Simulation summary

| Formula | Symmetry | System | Functional | Theoretical maximum bandgap in the neighbourhood of the Fermi energy [eV] | Theoretical electronic gap between occupied and empty levels [eV] |
|---|---|---|---|---|---|
| Sc2Ge2Te5 | P-3m1 | point defect I_Te (next to 6 Ge), 1 of 20 replaced | LDA | 0.625 | 0.000 |